First-principles data

r2SCAN+rVV10 predicts that a Mo atom (in Cl2MoO; bonded to O and 2 Cl, and to 2 Co of the surface) of reacted MoOCl4 (split into Cl2MoO (on Co) and 2 × Cl (on Co)) on pristine Co(0001) (surface coverage 1.19 nm⁻²) (remark: other products may be lower) has a Mo–O bond length of 1.81 Å, a shortest Mo-Cl bond distance of 2.27 Å, a longest Mo–Cl bond length of 2.35 Å, a minimum Mo–Co bond distance to the substrate of 2.22 Å, a max. Mo-Co bond length (adsorbate-substrate) of 2.74 Å and a z − z(top heavy atom of the adsorbate-free surface) of 2.0 Å. r2SCAN+rVV10 gives a surface Mo atom (bonded to O and 10 Mo, and to N of the adsorbate; 0.9 Å below the adsorbate-free surface's top heavy atom) beside intact adsorbed HfCp(NMe2)3 on p(2×1)-O/Mo(110) (0.5 ML, threefold hollow) (surface coverage 0.89 nm⁻²) (remark: at best metastable, as a reacted form is lower) a Mo–O bond length of 2.18 Å, a min. Mo-Mo bond distance of 2.56 Å, a maximum Mo–Mo bond length of 3.28 Å and a surface–adsorbate Mo–N bond length of 2.32 Å. r2SCAN+rVV10 predicts that a Mo atom (in Cl2MoO; bonded to O and 2 Cl, and to 2 N of the surface) of reacted MoO2Cl2 (split into Cl2MoO (on N) and O (on Si)) on NH2- and H-passivated Si(100)-2×1 (one of each per dimer, NH2 lining one side of the row and H the other) (surface coverage 0.85 nm⁻²) (remark: other products may be lower) has a Mo–O bond length of 1.65 Å, a shortest Mo-Cl bond distance of 2.35 Å, a longest Mo–Cl bond length of 2.39 Å, a minimum Mo–N bond distance to the substrate of 2.20 Å, a max. Mo-N bond length (adsorbate-substrate) of 2.36 Å and a z − z(top heavy atom of the adsorbate-free surface) of 1.1 Å. r2SCAN+rVV10 predicts that a Mo atom (bonded to O and 4 Cl) of intact adsorbed MoOCl4 on TiN(111), with a full layer of O in the places of the next N, and H on one O in three (coverage 1.08 per nm²) (remark: an idealized termination; a bond of the surface opens) has a Mo–O bond length of 1.87 Å, a shortest Mo-Cl bond distance of 2.27 Å, a longest Mo–Cl bond length of 2.61 Å and a z − z(top heavy atom of the adsorbate-free surface) of 3.5 Å.